Computed values

[r2SCAN+D3(BJ)] TiBrClI (P21/m) (remark: doubtful: it includes the strain energy of another functional's geometry): ΔH_mix relative to TiBr2I (Cmcm) and TiCl2I (Cmcm) = -1.907 meV atom⁻¹